gallium nitride (GaN), V_N-Fe_Ga associate, net magnetization 4 μB (q = 0), 3 μB (q = -1)
functional: r2SCAN meta-GGA
mass-weighted atomic displacement between the relaxed 0 and -1 charge states: 2.79 amu^½ Å
largest atomic displacement between the 0 and -1 charge states: 0.29 Å

α-alumina in R-3c, Te_O, net magnetization 1 μB (q = -1), 0 μB (q = -2)
functional: HISS
remark: one charge is never the lowest (negative U)
mass-weighted atomic displacement between the relaxed -1 and -2 charge states: 1.81 amu^½ Å
largest atomic displacement between the -1 and -2 charge states: 0.17 Å

4H-silicon carbide, O_i-C_i associate, net magnetization 0 μB (q = +2), 1 μB (q = +1)
functional: HSE06 hybrid DFT
mass-weighted atomic displacement between the relaxed +2 and +1 charge states: 0.73 amu^½ Å
largest atomic displacement between the +2 and +1 charge states: 0.08 Å

interstitial-type H defect near the boundary of non-crystalline Y2O3 on non-crystalline SiO2, 1.3 Å from interface 1 in a-SiO2, bonded to 1 O for q = +1 and to 1 Si for q = -1
functional: HSE06 hybrid DFT
remark: one site in one model; one charge is only metastable; this method missed its lab check; includes rebonding
ΔQ between the relaxed geometries of charge states +1 and 0: 4.7 amu^½ Å

monoclinic hafnium oxide in P2_1/c, Li_i-Ti_Hf associate, net magnetization 1 μB (q = 0), 2 μB (q = -1)
functional: DD-r2SCAN
mass-weighted atomic displacement between the relaxed 0 and -1 charge states: 1.61 amu^½ Å
largest atomic displacement between the 0 and -1 charge states: 0.18 Å

magnesium oxide (MgO), Hf_Mg, net magnetization 1 μB (q = +1), 2 μB (q = 0)
functional: HSE06 hybrid DFT
mass-weighted atomic displacement between the relaxed +1 and 0 charge states: 1.30 amu^½ Å
largest atomic displacement between the +1 and 0 charge states: 0.11 Å

cubic yttrium oxide in Ia-3, F_O, net spin moment: 1 μB for charge 0, 0 μB for charge -1, metastable defect configuration for charge 0
functional: HISS
remark: it has rearranged away from the named sites
mass-weighted atomic displacement between the relaxed 0 and -1 charge states: 1.98 amu^½ Å
largest atomic displacement between the 0 and -1 charge states: 0.17 Å

zinc oxide (ZnO), Re_Zn, net magnetization 1 μB (q = +4), 2 μB (q = +3)
functional: DD-r2SCAN
remark: an unsure charge correction
mass-weighted atomic displacement between the relaxed +4 and +3 charge states: 3.07 amu^½ Å
largest atomic displacement between the +4 and +3 charge states: 0.19 Å

interstitial H near the interface of amorphous Al2O3 on SnO(001), 0.2 Å from interface 1 on the SnO side, binds 1 O when charged +1 and 1 Sn when charged -1
functional: HSE06+D3(BJ)
remark: one site in one model; one charge is only metastable; this method missed its lab check; includes rebonding
ΔQ between the relaxed geometries of charge states +1 and 0: 10.4 amu^½ Å

rhombohedral LaAlO3 in R-3c, Cu on Al's site, net spin 1 μB at charge +1 and 2 μB at charge 0
functional: DD-r2SCAN
mass-weighted atomic displacement between the relaxed +1 and 0 charge states: 1.53 amu^½ Å
largest atomic displacement between the +1 and 0 charge states: 0.08 Å

silicon (Si), Ir_Si, net magnetization 1 μB (q = 0), 0 μB (q = -1)
functional: HISS
mass-weighted atomic displacement between the relaxed 0 and -1 charge states: 2.15 amu^½ Å
largest atomic displacement between the 0 and -1 charge states: 0.11 Å

N substituting for O near the a-Al2O3/a-InGaZnO4 interface, d = 5.2 Å from interface 2 into a-Al2O3, local coordination 3 × Al
functional: HSE06 hybrid DFT
remark: one site in one model; a nearby site is lower; a lower state of another sort isn't counted; includes a wider rearrangement of the stack; not converged with the cell's size; an unsure charge correction; this method missed its lab check; includes rebonding
ΔQ between the relaxed geometries of charge states +4 and 0: 30.7 amu^½ Å

gallium arsenide (GaAs), V_As-Ga_As associate, net spin moment: 1 μB for charge -2, 0 μB for charge -3, metastable defect configuration for charge -2
functional: DD-r2SCAN
remark: one charge is never the lowest (negative U); the same atoms are lower as another defect
mass-weighted atomic displacement between the relaxed -2 and -3 charge states: 2.73 amu^½ Å
largest atomic displacement between the -2 and -3 charge states: 0.15 Å

N substituting for O near the a-Al2O3/a-InGaZn4O7 interface, at a depth of 1.0 Å in amorphous InGaZn4O7 from interface 1, with 1 Al, 2 Ga and 1 Zn nearest neighbors
functional: HSE06 hybrid DFT
remark: one site in one model; includes a wider rearrangement of the stack; this method missed its lab check; includes rebonding
ΔQ between the relaxed geometries of charge states +2 and -1: 21.5 amu^½ Å

interstitial O in the SiO2/Si(001) interface region, depth 0.4 Å in Si (interface 1), bonded to 2 Si in charge state +2 and to 2 Si in charge state -2
functional: HSE06 hybrid DFT
remark: one site in one model; one charge is only metastable; includes a wider rearrangement of the stack; its rebonding leaves an atom further out short of a bond; the defect moves or rebonds away from this site; this method missed its lab check; includes rebonding
ΔQ between the relaxed geometries of charge states 0 and -2: 13.9 amu^½ Å

aluminum nitride (AlN), W_Al, net magnetization 2 μB (q = +1), 3 μB (q = 0)
functional: HSE06 hybrid DFT
remark: the spin is unsure
mass-weighted atomic displacement between the relaxed +1 and 0 charge states: 4.28 amu^½ Å
largest atomic displacement between the +1 and 0 charge states: 0.29 Å

interstitial-type In defect near the boundary of non-crystalline Al2O3 on non-crystalline InGa3Zn2O8, interface 1, 1.7 Å into a-InGa3Zn2O8, charge +3: bonded to 5 O, charge +1: bonded to 3 O + 1 Zn
functional: HSE06 hybrid DFT
remark: one site in one model; the glass itself may hold the carrier; includes a wider rearrangement of the stack; not converged with the cell's size; this method missed its lab check; includes rebonding
ΔQ between the relaxed geometries of charge states +3 and +1: 30.2 amu^½ Å

beta-silicon nitride, V_N-P_Si associate, N sublattice position coordinated by 3 Si atoms, mean separation 1.74 Å, total spin magnetization 0 μB (charge state +2), 1 μB (charge state +1)
functional: HSE06 hybrid DFT
remark: one charge is never the lowest (negative U)
mass-weighted atomic displacement between the relaxed +2 and +1 charge states: 5.89 amu^½ Å
largest atomic displacement between the +2 and +1 charge states: 0.95 Å

zirconium silicate (ZrSiO4) in I4_1/amd, La_Zr, net magnetization 1 μB (q = 0), 0 μB (q = -1)
functional: r2SCAN meta-GGA
remark: depends on the cell's size; less sure for a partly filled level
mass-weighted atomic displacement between the relaxed 0 and -1 charge states: 0.41 amu^½ Å
largest atomic displacement between the 0 and -1 charge states: 0.01 Å

near-interfacial V_Si center in an Al2O3-on-Si(001) stack, 1.8 Å into the Si from interface 2, the lower (001) face of Si against Al2O3, at a site bonded to 4 Si
functional: HSE06 hybrid DFT
remark: one site in one model; one charge is only metastable; the defect moves or rebonds away from this site; includes a wider rearrangement of the stack; not converged with the cell's size; this method missed its lab check; includes rebonding
ΔQ between the relaxed geometries of charge states +2 and 0: 17.0 amu^½ Å

H interstitial near where Al2SiO5 meets the (0001) face of GaN, in a-Al2SiO5, 2.8 Å from interface 2 with the N face (000-1) of GaN, relaxed with 1 O bond(s) at charge +1 and 1 Al bond(s) at charge -1
functional: HSE06 hybrid DFT
remark: one site in one model; a metastable level; its depth differs with its charge; this method missed its lab check; includes rebonding
ΔQ between the relaxed geometries of charge states 0 and -1: 7.3 amu^½ Å

interstitial O near the interface of amorphous HfO2 on amorphous In3GaZn2O8, 1.4 Å into the amorphous HfO2 from interface 2, bonded to 2 Hf + 1 O at charge 0, bonded to 2 Hf + 1 Zn at charge -2
functional: HSE06 hybrid DFT
remark: one site in one model; the defect moves or rebonds away from this site; not converged with the cell's size; this method missed its lab check; includes rebonding
ΔQ between the relaxed geometries of charge states 0 and -2: 23.9 amu^½ Å

HZO (HfZrO4) in Pc, S_O, O site, CN = 2 Hf + 2 Zr, ⟨d⟩ = 2.19 Å, M = 0 μB (q = +4) and 1 μB (q = +3), metastable geometry for q = +3
functional: r2SCAN meta-GGA
remark: it has rearranged away from the named sites; one charge is never the lowest (negative U)
mass-weighted atomic displacement between the relaxed +4 and +3 charge states: 5.37 amu^½ Å
largest atomic displacement between the +4 and +3 charge states: 0.65 Å

zinc-blende GaP in F-43m, vacancy of Ga, net spin 1 μB at charge -2 and 0 μB at charge -3
functional: HSE06 hybrid DFT
mass-weighted atomic displacement between the relaxed -2 and -3 charge states: 2.69 amu^½ Å
largest atomic displacement between the -2 and -3 charge states: 0.23 Å

nitrogen vacancy near the Si2N2O/Si(001) interface, d = 2.4 Å from interface 1 into a-Si2N2O, local coordination 3 × Si
functional: HSE06 hybrid DFT
remark: one site in one model; one charge is only metastable; the defect moves or rebonds away from this site; this method missed its lab check; includes rebonding
ΔQ between the relaxed geometries of charge states +1 and 0: 13.2 amu^½ Å

alpha-quartz SiO2 in P3221, Hf on Si's site next to interstitial F, net spin 0 μB at charge +1 and 1 μB at charge 0, in a metastable form at charge 0
functional: HSE06 hybrid DFT
remark: it has rearranged away from the named sites; the same atoms are lower as another defect
mass-weighted atomic displacement between the relaxed +1 and 0 charge states: 19.25 amu^½ Å
largest atomic displacement between the +1 and 0 charge states: 1.35 Å

monoclinic ZrO2 in P21/c, Pd on Zr's site, net spin 2 μB at charge +2 and 1 μB at charge +1, in a metastable form at charge +1
functional: DD-r2SCAN
remark: the same atoms are lower as another defect
mass-weighted atomic displacement between the relaxed +2 and +1 charge states: 2.67 amu^½ Å
largest atomic displacement between the +2 and +1 charge states: 0.17 Å

sinoite (disilicon dinitride oxide), Bi_Si, net magnetization 0 μB (q = +1), 1 μB (q = 0)
functional: HSE06 hybrid DFT
mass-weighted atomic displacement between the relaxed +1 and 0 charge states: 3.90 amu^½ Å
largest atomic displacement between the +1 and 0 charge states: 0.38 Å

Nb substituting for Hf near the a-HfO2/a-SiO2 interface, d = 0.2 Å from interface 2 into a-HfO2, local coordination 7 × O
functional: HSE06 hybrid DFT
remark: one site in one model; includes a wider rearrangement of the stack; not converged with the cell's size; this method missed its lab check; includes rebonding
ΔQ between the relaxed geometries of charge states -1 and -3: 24.6 amu^½ Å

interstitial Ga near the interface of amorphous SiO2 on amorphous InGaZnO4 (model 2), 2.3 Å deep in the amorphous SiO2 measured from interface #2, number of O bonds 5 for charge +3 e and 1 for charge +1 e
functional: HSE06 hybrid DFT
remark: one site in one model; a metastable level; its depth differs with its charge; this method missed its lab check; includes rebonding
ΔQ between the relaxed geometries of charge states +2 and +1: 22.6 amu^½ Å

zinc-blende SiGe, Au_Si, atomically ordered alloy, net magnetization 1 μB/cell (q = 0), 0 μB/cell (q = -1)
functional: r2SCAN meta-GGA
remark: the spin is unsure
mass-weighted atomic displacement between the relaxed 0 and -1 charge states: 1.75 amu^½ Å
largest atomic displacement between the 0 and -1 charge states: 0.07 Å

hexagonal La2O3 in P-3m1, Hf on La's site, net spin 0 μB at charge +1 and 1 μB at charge 0, in a metastable form at charge +1
functional: DD-r2SCAN
remark: a lower state was found; one charge is never the lowest (negative U)
mass-weighted atomic displacement between the relaxed +1 and 0 charge states: 2.87 amu^½ Å
largest atomic displacement between the +1 and 0 charge states: 0.11 Å